formula, space group, theory, volume per atom [Å³ per atom]
intermetallic Ca3Zn2In9, #71, r2SCAN, 25